Simulation summary

- ordered BaZnSe1.5S0.5 (space group No. 6): MACE-MPA-0 (machine-learned potential) bulk modulus B_0 21 GPa
- Ba2Pt2Ga2SnPbGe2 (space group C2): r²SCAN isotropic aggregate V_S 2.003 km/s, Θ_D (elastic) 230.5 K
- AgPdSc2 (space group No. 123), neutral silver vacancy (V_Ag), simulation box of 32 atoms: OFR2 DOS within ~0.4 eV of E_F 0.819 states/eV per atom
- manganese thiogallate (space group No. 160), isolated sheet, number of layers: 2: rev-vdW-DF2 net magnetization 0.61 μB/atom
- Rb2PdO2 (space group Immm), S substituting for O, 1 in 14: LDA (remark: doubtful: it includes the strain energy of another functional's geometry) substitutional energy 1.36 eV
- Y2Mo2O7 (space group Fd-3m), H substituting for O (next to 4 Y), 1 in 28: HSE06 net spin magnetic moment per cell 17 μB, highest spin magnetic moment among all atomic sites 1.431 μB
- Al4NiPt3 (space group No. 123), neutral platinum vacancy (V_Pt) (14-fold site), simulation box of 32 atoms: r²SCAN avg. 1NN radial relaxation around the defect (+ outward, − inward) -0.057 Å, maximum atomic displacement in the host lattice 0.174 Å
- Zr5CSb3 (space group No. 193): HSE06 DOS within ~0.4 eV of E_F 0.464 states/eV per atom
- rocksalt niobium carbide (space group No. 225), magnesium dopant on a niobium site (Mg_Nb), substitution level 1/16: r²SCAN DOS within ~0.4 eV of E_F 0.348 states/eV per atom
- Ge7SbSi16 (space group No. 6), dopant pair: middle: MS-PBEl (remark: doubtful: it includes the strain energy of another functional's geometry) defect–defect interaction energy (negative if attractive) 0.072 eV
- Ba3LaS4 (space group P2/c), neutral Ba vacancy (site 3 of 3), 32-atom cell, from the pure elements: PBEsol defect formation enthalpy ΔH_f 2.97 eV
- Cd2EuSb2 (space group No. 164), (0001) slab, 14.9 Å thick: PBEsol net magnetization 1.40 μB/atom